Computed values

A C atom (in a molecule with no bond to the surface; bonded to 4 C; C-C 1.51 to 1.54 Å) of intact adsorbed 2,2,6,6-tetramethyl-3,5-heptanedione (enol) on hydroxylated α-Al₂O₃(0001) termination with 15.3 μ-OH/nm² (areal coverage of 0.73 per square nanometer) was studied in r²SCAN ΔSCF on r²SCAN+rVV10 geometries (remark: its lab check passed, but had no case like this), where its C 1s binding energy (referenced to the vacuum level of the adsorbate-free surface, calibrated to one measured line) equals 290.68 eV.
Within ωB97M-V/SMD//B3LYP-D4, the cleavage of the Ge–Si bond by aqueous F⁻ in the Ge(SiH₃)(OH)F-SiH₃ cluster model of SiGe (explicit solvation by 3 further H2O, 1 mol dm⁻³ etchant, associative mechanism as an alternative to the lowest route found) (remark: this method missed its lab check; rough, as a constrained structure stands in for a saddle; ωB97M-V's barriers for Ge and SiGe are far above those from measured etch rates) is found to have a Gibbs energy of activation at 25 °C taken as the largest increase from the reactants or any preceding minimum of 128.5 kJ mol⁻¹.
An In atom (bonded to 6 O; 2.59 Å from the defect) at interstitial H (charge -1; as a hydroxyl; nearest metals In at 2.6 Å, In at 2.6 Å, In at 2.7 Å, Ga at 3.1 Å and In at 3.1 Å) in In-Ga-Zn oxide (amorphous, 4:1:1 metal atomic ratio) was studied in LAK on r²SCAN geometries (remark: such values missed their lab check, which had only other elements; a learned potential made the glass; metals trap two of the electrons, and in HSE06 such forms are almost never as stable as charge +1; includes a lasting rearrangement of the glass), where its ¹¹⁵In nuclear quadrupole coupling constant (C_Q) equals -207 MHz.
A free-standing 1.49 nm diameter [100] nanowire of Al3Hf (space group I4/mmm) (D022 structure, 40 atoms per repeat, as Al30Hf10) was studied in RPBE on rescaled r²SCAN geometries (remark: partly reconstructed from the ideal cut; functionals differ widely on its moments), where its electronic density of states at the Fermi energy, N(EF) equals 0.637 states/(eV atom).
A Ga atom (bonded to 4 O; 2.68 Å from the defect) at an O vacancy holding one H (charge +1; as H on metal; the missing O was bonded to 2 Ga and 1 Zn; nearest metals Ga at 1.8 Å, Ga at 2.7 Å, Zn at 3.0 Å, Zn at 3.5 Å and Ga at 3.6 Å) in gallium zinc oxide (amorphous, 1 Ga per 1 Zn) was studied in r2SCAN (remark: not checked against measurements; a learned potential made the glass; without the cell's charged background, about 0.2 eV higher per unit of positive charge; with the core hole its sign may differ), where its initial-state Ga 1s core-level shift (CLS) from the mean Ga binding energy in the defect-free film equals 0.82 eV and its initial-state gallium 1s core-electron binding energy minus that of the same atom without the defect equals 0.57 eV.
V migration by the vacancy mechanism in PtAl2 (space group Fm-3m) (on Al's site, paired with a vacancy of Al) was studied in r2SCAN (remark: this method missed its lab check), where its activation energy of diffusion at a fixed vacancy concentration equals 1.08 eV.
An ordered monolayer of the carboxylic acid C12H24O3 (R-COOH → RCOO* + ½ H2, R = 11-hydroxyundecyl) on (0001) face of bare cobalt (molecular coverage 5.44 nm⁻², 2 per periodic cell) was studied in rev-vdW-DF2 (remark: this kind of calculation missed its lab check; such tilts were far too large), where its mean tilt angle θ of the tails relative to the surface normal equals 18 degrees.
Within r²SCAN+rVV10, bare Si(111)-(2×2) with adatoms and rest atoms, with adsorbed ZrCl₄ (coverage 0.65 per nm², reacted: split into ZrCl3 (on Si) and Cl (on Si), 1 Zr-Cl bond opened) (remark: this method missed its lab check; other products may be lower) is found to have a reactive adsorption energy from the gas (negative if exothermic) of -1.64 eV.
A neutral Te atom on Ge's site in H-covered Ge(111) (1.25 nm² cell) was studied in HSE06-D3(BJ)//r²SCAN+rVV10 (remark: r2SCAN+rVV10 missed its lab check), where its layer-8-to-surface segregation energy, negative if favored equals 0.51 eV and its segregation energy from layer 8 to the surface layer, with the site's H released as ½ H₂ gas (negative if favorable) equals -1.66 eV.
Within LAK on r²SCAN geometries, an H that isn't a hydroxyl's at an O vacancy holding one H (charge 0; with one electron trapped on metals) in In-Ga-Zn oxide (amorphous, 1:3:6 metal atomic ratio) (remark: not checked against measurements; a learned potential made the glass; such forms are almost never the stable ones; some sites may ionize in a larger cell) is found to have an average isotropic ¹H hyperfine coupling constant over 28 sites of 54 MHz, a lowest ¹H A_iso among 28 sites of 2.0 MHz, an isotropic ¹H HFCC (max. of 28 sites) of 220 MHz, a 1σ dispersion in the isotropic part of the ¹H hyperfine tensor over 28 sites of 61 MHz and a ⟨A_iso⟩ for ¹H over the 9 sites bonded to 1 Ga plus 1 Zn of 43 MHz.
the second transition state in the aqueous cleavage of the Ge-Ge bond of Ge(OH)3-GeH3 (a cluster model of germanium) by OH⁻ with N(CH3)4⁺ (3 further explicit waters, etchant at 1 mol/L, its parts already together, associative path; at this point: Ge-Ge breaks) was studied in B3LYP-D4/C-PCM, where its r(Ge–Ge_leaving) equals 3.382 Å and its unsigned wavenumber of the imaginary mode equals 68 1/cm.
Within PBEsol ΔSCF on r²SCAN+rVV10 geometries, a C atom (bonded to 2 H, C and S) of intact adsorbed EtSH on bare Si0.5Ge0.5(100), with buckled dimers (p(2×2)) (coverage 0.82 per nm²) (remark: not checked against measurements; one random arrangement of the alloy; less sure, as electrons probably drifted into a level that the hole pulls down) is found to have a C 1s binding energy shift referenced to C bonded to 2 H, C and S in gaseous ethanethiol of -1.04 eV.
Within r²SCAN+rVV10, a shorted metal-ferroelectric-metal structure of Pca2_1 HfO₂(111) with Ru(0001) as top and bottom electrodes (6 cation planes thick, hcp Ru strained to fit the film, abrupt single-domain model, polarization counted from cubic fluorite, with 1/2 O removed and 1/2 N added for each outermost cation at its top interface, at the top electrode) (remark: this method missed its lab check; includes any change in the interface's bonding) is found to have a change in the interfacial barrier EC − EF on ferroelectric switching (P away from minus toward the electrode) of 0.10 eV and an effective screening length λ of 0.014 Å.
a free-standing (010) film of 4 cation layers cut from polar orthorhombic (Pca21) HfO2 (polar axis c, with 2 H2O taken up on each face per 26 Å² cell) was studied in LDA on r²SCAN+rVV10 geometries (remark: the same calculation in r2SCAN+rVV10 missed its lab check; the bare film is only metastable), where its E_ads per H₂O on the clean slab (negative if exothermic) equals -2.148 eV.
Within DD-PBE0 on HSE06 geometries, substitutional Ag on the Zn site neighboring substitutional Si on the Zn site in wurtzite zinc oxide (space group P6₃mc) (charge +2, spin 1/2, about C1 symmetry, nucleus: Zn with 4 O at 1.94 to 2.13 Å, 3.39 Å from the atom with the most spin) is found to have a CQ(⁶⁷Zn) of 21.6 MHz and a Voronoi spin population of the atom of 0.004 electrons.
α-quartz SiO2(10-10) with 7.6 vicinal silanols per nm², after adsorbing 0.8 HCl per nm² (surface area of 1.31 nm² per cell) was studied in r²SCAN+rVV10 (remark: from a provisional projection), where its ICOHP(Cl-H), mean for added Cl bonded to 1 H equals -7.34 eV and its average covalent bond order ICOBI between Cl and H for newly added Cl bonded to 1 H equals 0.78.
Within rev-vdW-DF2 on r²SCAN+rVV10 geometries, one Ne atom in amorphous Sc₂O₃ network (at one cell's bottleneck, in a ring of 4 Sc and 4 O atoms, centred 1.92 Å from the nearest atom of the undisturbed glass, closest contact Ne to O 2.16 Å) (remark: not checked against measurements; a learned potential made the glass) is found to have an activation energy for permeation, from the gas phase to the top of the easiest path through the glass of 2.32 eV and a migration barrier from the lowest-energy site to the highest saddle point on the most favorable path through the glass of 1.38 eV.
Within r2SCAN, Sn interface diffusion at the Cu(111) ∥ Ti(0001) CSL interface (CSL-type match of 4:3 surface cells, in-plane rotation 30°, Ti strain -0.6% and -0.6%) (remark: this method missed its lab check; an idealized interface; may depend on the cell's width) is found to have a diffusion barrier of the Sn_CuV_Cu pair along [1̄01] of 0.91 eV and a diffusion barrier of the Sn_CuV_Cu pair along [12̄1] of 0.91 eV.
An O atom (bonded to 4 In at 2.17 to 2.25 Å) in indium gallium oxide (amorphous, 3 In per 1 Ga) (defect-free, melt-quenched sample 7) was studied in r2SCAN (remark: such values missed their lab check; a learned potential made the glass; the sign means little, as η is near 1), where its ¹⁷O quadrupolar coupling constant C_Q equals 1.45 MHz and its EFG asymmetry parameter η equals 0.90.
Within r2SCAN, substitutional Pd on the Si site in IrSi (iridium monosilicide) (space group Pnma) (element-rich limits at μi = μi(pure element) or where a vacancy formation energy reaches zero, other compounds neglected) (remark: not checked against measurements) is found to have a heat of solution of bulk palladium at the Ir-rich limit of 1.60 eV and a heat of solution of bulk palladium at the Si-rich limit of 3.06 eV.
The reaction O-H* + O-Ti(OEt)3* → (O)2Ti(OEt)2* + EtOH (later ligand exchange; following O-H* + Ti(OEt)4 → O-Ti(OEt)3* + EtOH; the grafted Ti is bonded to one O and one OH of the surface) on hydroxylated anatase TiO₂(001) with 4.7 terminal OH/nm² (A = 1.28 nm² per surface cell) was studied in r²SCAN+rVV10, where its zero-point energy correction to the activation energy equals -0.14 eV and its ZPE(separated products) − ZPE(initial state) equals -0.07 eV.
An O atom (bonded to 2 In and 1 Ga; 3.38 Å from the defect) at an O vacancy holding two H (charge 0; as two H on metals; the missing O was bonded to 3 In and 1 Ga; nearest metals Ga at 1.9 Å, In at 2.3 Å, In at 2.4 Å, In at 2.8 Å and Zn at 3.3 Å) in amorphous InGaZnO4 of low density (5.53 g/cm³) was studied in r2SCAN (remark: such values missed their lab check; a learned potential made the glass; includes a lasting rearrangement of the glass), where its ¹⁷O quadrupolar coupling constant C_Q equals 5.08 MHz and its EFG asymmetry parameter η equals 0.69.
Within r²SCAN ΔSCF on r²SCAN+rVV10 geometries, a surface O atom (bonded to 2 Zr, and to Si of the adsorbate; level with the adsorbate-free surface's top heavy atom) beside reacted SiMe3Cl (split into C3H9Si (on O) and Cl (on Zr)) on fluorinated monoclinic ZrO2(001), with 7.5 bridging F per nm² (coverage 0.93 per nm²) (remark: its lab check passed, but had no case like this; other products may be lower) is found to have an O 1s binding energy (referenced to the vacuum level of the adsorbate-free surface, calibrated to one measured line) of 536.78 eV, an O 1s binding energy shift relative to the substrate peak of 0.65 eV, an initial-state component of the O 1s binding energy shift with respect to the substrate line of 0.09 eV and a final-state (screening) contribution to the O 1s binding energy shift from the substrate line of 0.56 eV.
a rearranged form of amorphous Si3N4 with NH2 and NH, after adsorbing 6.9 HF per nm² (1.16 nm² cell) was studied in r²SCAN+rVV10 (remark: a rebuilt layer, which a real surface needn't reach; one patch of a glass that a learned potential made; the starting surface has a lower form), where its modification-induced vacuum level shift, measured against the potential deep inside the slab equals 0.37 eV.